TaRu3 (P63/mmc) by rVV10 => density of states N(E) averaged over approximately EF ± 0.4 eV 1.231 states/eV per atom
Sc5BiSe4 (No. 71) by PBEsol => K0 83 GPa
Ge11Si (No. 146), neutral missing Ge atom (v_Ge) (site 3 of 7), 48-site supercell, μ_Si at the Si-rich limit by AM05 (remark: doubtful: it includes the strain energy of another functional's geometry) => defect formation energy 2.37 eV
Nb3CN2 (No. 36), neutral N-on-C antisite (N_C), supercell size: 24 atoms by vdW-DF3-opt1 => density of states N(E) averaged over approximately EF ± 0.4 eV 0.330 states/eV per atom
ordered GeS0.5Se1.5 (No. 2) by HSE06+D3(BJ) => calculated Eg 0.00 eV
double perovskite Ba2HoTaO6, (110)-oriented surface, 5.9 Å thick film by PET-OMat-S (machine-learned potential) => surface energy 1.19 J/m²
FeCoNiGa (I-4m2) by AM05 => density of states N(E) averaged over approximately EF ± 0.4 eV 0.762 states/eV per atom, spin polarization near the Fermi level -46.04 %, maximum site-projected spin moment 2.655 μB
Ga2Al3P4As (No. 44) by PET-OMat-S+D3(BJ) (machine-learned potential) => formation energy per atom -0.47 eV atom⁻¹
Ti2Sn3Se10 (No. 12) by r2SCAN+D3(BJ) => formation energy per atom -0.73 eV atom⁻¹
Heusler MnCo2Ge, Cu-for-Ge substitution (Cu_Ge), 1/8 substitution by PBEsol => density of states N(E) averaged over approximately EF ± 0.4 eV 0.493 states/eV per atom, spin polarization near the Fermi level 57.66 %, net spin magnetisation per cell 37.13 μB, maximum site-projected spin moment 2.892 μB
Ca2RhPdN (No. 123) by vdW-DF3-opt2 => density of states N(E) averaged over approximately EF ± 0.4 eV 0.446 states/eV per atom
TaVSi (P4/nmm) by PBEsol => formation energy per atom -0.62 eV atom⁻¹
pyrite-type PtN2, Cr-for-Pt substitution (Cr_Pt), 1/8 substitution by r2SCAN (remark: doubtful: the moment doesn't fit the electron count, so bands are partly filled on this k-mesh) => calculated largest energy gap near the Fermi level 1.010 eV, calculated HOMO-LUMO gap 0.000 eV
CsVAsPS7 (No. 1) by PET-OMat-S (machine-learned potential) => K0 11 GPa
ordered Ta0.375Nb0.625N (No. 187), C-for-N substitution (C_N) (site 1 of 4), 12.5% C doping by r2SCAN => length of lattice vector a 2.978 Å, cell parameter along the c axis 22.27 Å, doped-site bond distance d_avg, averaged over the 6 nearest neighbours 2.183 Å, per-atom volume change ΔV/V0 0.542 %
CoNiPt2 (P-1) by PBEsol+DMFT => maximum long-time d-shell magnetic moment in the paramagnetic phase 1.403 μB, maximum instantaneous local moment of a d shell 1.840 μB, quasiparticle mass enhancement 2.536
GeTe2 (I-42d), (110) surface, 20.5 Å film by r2SCAN => electron affinity 4.77 eV
GaSi2GeC3N (No. 6) by SCAN => harmonic mean of the directional hole effective masses 0.548 m₀
Sr2TiO3F2 (No. 129), vanadium-for-Ti substitution, 12.5% V doping by HSE06 => length of lattice vector a 3.773 Å, cell parameter along the c axis 15.73 Å, doped-site bond distance d_avg, averaged over the 5 nearest neighbours 1.889 Å, per-atom volume change ΔV/V0 -0.367 %
berndtite (SnS2) (No. 164), neutral H interstitial defect (H_i), 27-site supercell, μ_S at the S-rich limit by r2SCAN+D3(BJ) => defect formation energy 0.96 eV
La3AuAl3Si2 (P-62m) by rMGGAC => density of states N(E) averaged over approximately EF ± 0.4 eV 0.416 states/eV per atom
Cu10Hg4AlGa (Cmmm) by LDA+SOC => density of states N(E) averaged over approximately EF ± 0.4 eV 0.237 states/eV per atom
Y2MnIr4Si3 (No. 115), neutral missing Y atom (v_Y), 30-atom cell, chemical potentials of the pure elements by r2SCAN (remark: not the ground state) => defect formation energy 4.46 eV
YB4 (No. 127), Ag-for-Y substitution (Ag_Y), 1/8 substitution by BEEF-vdW (remark: doubtful: it includes the strain energy of another functional's geometry) => substitution energy E_sub 4.65 eV
SiAs, neutral missing Si atom (v_Si) (site 3 of 3) in a sheet, supercell size: 36 atoms by r2SCAN+D4 => electron affinity 4.74 eV
W2TiMoTe8 (P1), neutral Te vacancy (site 3 of 4), 24-atom cell by r2SCAN+rVV10 => density of states N(E) averaged over approximately EF ± 0.4 eV 0.483 states/eV per atom
Ta3Si (No. 82), (100)-oriented surface, 10.2 Å thick film by optB88-vdW => work function Φ 4.36 eV
Ba2Ir2BGe2 (No. 12), neutral B-on-Ir antisite (B_Ir), supercell size: 28 atoms by r2SCAN+SOC => density of states N(E) averaged over approximately EF ± 0.4 eV 0.309 states/eV per atom
beta-AgGaO2, (010)-oriented surface, 3.5 Å thick film by HSE06 => calculated Eg (direct) 2.718 eV [experiment: bulk AgGaO2 (β, Pna21): band gap = 2.1 eV]
SnSi3CGe3 (Pmm2), B substituting for C, 1 in 4 by PET-MAD-S 1.6 (machine-learned potential) => substitution energy E_sub -1.14 eV
Ag2In5 (No. 139), Cd-for-In substitution (Cd_In) (site 2 of 3), 1/25 substitution by MS-B86bl (remark: doubtful: it includes the strain energy of another functional's geometry) => substitution energy E_sub 0.01 eV
Th7Te12 (No. 174), neutral missing Te atom (v_Te) (site 1 of 4), supercell size: 38 atoms by r2SCAN => density of states N(E) averaged over approximately EF ± 0.4 eV 0.450 states/eV per atom